Computed values

With HSE06 on r²SCAN geometries, we obtain for an O atom (neighbours Ga at 1.80 Å (which has 4 O), Ga at 1.85 Å (4 O), Ga at 2.30 Å (4 O); 2.71 Å from the defect) at an O vacancy (charge +1; the missing O was bonded to 2 Ga and 1 Zn; nearest metals Ga at 1.7 Å, Ga at 2.5 Å, Zn at 2.6 Å, Ga at 2.9 Å and Ga at 3.5 Å) in amorphous In-Ga-Zn oxide (In:Ga:Zn = 1:4:1) (remark: not checked against measurements; a learned potential made the glass; it may ionize in a larger cell; this form is never the stable one in HSE06) an A_iso(¹⁷O) of -127 MHz, a smallest-magnitude principal value of the ¹⁷O hyperfine tensor of -121 MHz, a ¹⁷O hyperfine tensor eigenvalue of second-largest magnitude of -121 MHz and a principal ¹⁷O HFCC (largest in magnitude) of -138 MHz.

Calculations on an O atom (neighbours Ga at 1.92 Å (which has 5 O), In at 2.18 Å (4 O), In at 2.35 Å (6 O), In at 2.36 Å (6 O); 4.12 Å from the defect) at an O vacancy with one H 2.5 Å away (charge 0; as H on metal; the missing O was bonded to 2 In and 2 Zn; the metals nearest to the vacant site are In at 2.3 Å, Zn at 2.4 Å, Zn at 2.4 Å, In at 2.8 Å and Zn at 2.9 Å) in amorphous InGaZnO4 with r²SCAN (remark: not checked against measurements; a learned potential made the glass; it may ionize in a larger cell; this form is never the stable one in HSE06) yield an A_iso(¹⁷O) of -121 MHz, a smallest-magnitude principal value of the ¹⁷O hyperfine tensor of -112 MHz, a ¹⁷O hyperfine tensor eigenvalue of second-largest magnitude of -112 MHz and a principal ¹⁷O HFCC (largest in magnitude) of -138 MHz.

With LAK on r²SCAN geometries, we obtain for an O atom (neighbours Ga at 1.83 Å (which has 4 O), Ga at 1.87 Å (3 O), Ga at 1.95 Å (5 O); 3.24 Å from the defect) at an O vacancy holding one H (charge 0; as H on metal; the missing O was bonded to 3 Ga; nearest metals Ga at 1.9 Å, Ga at 1.9 Å, Ga at 2.5 Å, Ga at 3.3 Å and Ga at 3.5 Å) in amorphous In-Ga oxide (In:Ga = 1:5) (remark: not checked against measurements; a learned potential made the glass; this form is never the stable one in HSE06) an A_iso(¹⁷O) of -58.5 MHz, a smallest-magnitude principal value of the ¹⁷O hyperfine tensor of -49.4 MHz, a ¹⁷O hyperfine tensor eigenvalue of second-largest magnitude of -49.7 MHz and a principal ¹⁷O HFCC (largest in magnitude) of -76.4 MHz.

With r²SCAN, we obtain for an O atom (neighbours Ga at 1.89 Å (which has 3 O), In at 2.12 Å (5 O), In at 2.24 Å (6 O), In at 2.61 Å (6 O); 3.39 Å from the defect) at an O vacancy with one H 2.0 Å away (charge 0; as H on metal; the missing O was bonded to 1 In, 1 Ga and 1 Zn; the metals nearest to the vacant site are Ga at 1.7 Å, In at 2.3 Å, Zn at 2.6 Å, Zn at 2.9 Å and Ga at 3.4 Å) in amorphous In-Ga-Zn oxide (In:Ga:Zn = 2:1:1) (remark: not checked against measurements; a learned potential made the glass; this form is never the stable one in HSE06) an A_iso(¹⁷O) of -20.8 MHz, a smallest-magnitude principal value of the ¹⁷O hyperfine tensor of -11.3 MHz, a ¹⁷O hyperfine tensor eigenvalue of second-largest magnitude of -11.8 MHz and a principal ¹⁷O HFCC (largest in magnitude) of -39.5 MHz.

Calculations on an O atom (neighbours Ga at 1.88 Å (which has 4 O), Zn at 2.01 Å (3 O), Zn at 2.06 Å (4 O), Zn at 2.10 Å (4 O); 2.31 Å from the defect) at an O vacancy holding one H (charge 0; as H on metal; the missing O was bonded to 2 Ga and 1 Zn; nearest metals Zn at 1.6 Å, Ga at 2.0 Å, Ga at 2.6 Å, Ga at 3.2 Å and Zn at 3.2 Å) in gallium zinc oxide (amorphous, 1 Ga per 2 Zn) with LAK on r²SCAN geometries (remark: not checked against measurements; a learned potential made the glass; it may ionize in a larger cell; this form is never the stable one in HSE06) yield an A_iso(¹⁷O) of -71.5 MHz, a smallest-magnitude principal value of the ¹⁷O hyperfine tensor of -58.8 MHz, a ¹⁷O hyperfine tensor eigenvalue of second-largest magnitude of -59.1 MHz and a principal ¹⁷O HFCC (largest in magnitude) of -96.5 MHz.